* bare Cu(111), reaction Ru(chd)(CO)3 → Ru(chd)(CO)2* + CO* (Ru(chd)(CO)3 = tricarbonyl(1,3-cyclohexadiene)ruthenium) at a full inhibitor layer of acetic acid (bound by AcOH → C2H3O2* + ½ H2; 6.7 per nm²), less one molecule per cell,, 1.48 nm² cell, gas at 10 Pa: transition-state theory on optB88-vdW//r2SCAN+rVV10 (remark: not checked against measurements; an unconfirmed saddle; with estimated vibrations) Arrhenius activation energy of the reaction from the adsorbed state (250 °C) 1.62 eV, log10 of the rate constant of the reaction from the adsorbed state in s⁻¹ (250 °C) -3.1, log10 of the reverse rate constant in s⁻¹ (250 °C) 6.1, log10 of the forward rate per site in s⁻¹, ignoring the reverse reaction (250 °C) -10.4
* aminated m-HfO2(001) slab carrying bridge-bonded NH2 (3.8 nm⁻²) and bridge-bonded OH (3.8 nm⁻²), reaction O-H* + HfCl4 → O-HfCl3* + HCl at a full inhibitor layer of butanethiol (bound by BuSH + NH2* → C4H9S* + NH3; 3.8 per nm²), less one molecule per cell,, 1.06 nm² supercell: r2SCAN+rVV10 (remark: not checked against measurements; the slab has a lower form) reaction energy (from the separated reactants to the separated products) -0.16 eV
* bare W(110), Mo(CO)6 adsorbed on a full inhibitor layer of benzenethiol (bound by PhSH → C6H5S* + ½ H2; 2.0 per nm²), less one molecule per cell,, 1.48 nm² cell: transition-state theory on r2SCAN+rVV10 (remark: not checked against measurements; the adsorbed molecule has taken so much charge that it has all but reacted; with estimated vibrations) Arrhenius activation energy of molecular desorption (250 °C) 5.53 eV, log10 of the prefactor of molecular desorption in s⁻¹ (250 °C) 19.5, log10 of the rate constant of molecular desorption in s⁻¹ (150 °C) -46.4, log10 of the rate constant of molecular desorption in s⁻¹ (250 °C) -33.7, log10 of the rate constant of molecular desorption in s⁻¹ (350 °C) -25.2
* wurtzite CoO(0001) with 5.7 bridging OH per nm² (a model of cobalt's native oxide), reaction O-H* + HfCl4 → O-HfCl3* + HCl at a full inhibitor layer of (dimethylamino)trimethylsilane (bound by SiMe3(NMe2) + H* → SiC3H9* + C2H7N; 2.8 per nm²), 1.40 nm² cell: optB88-vdW//r2SCAN+rVV10 (remark: not checked against measurements; other bonds change too; the inhibitors move aside, over an unknown barrier; this method nearly closes the oxide's gap) reaction energy (from the separated reactants to the separated products) -0.05 eV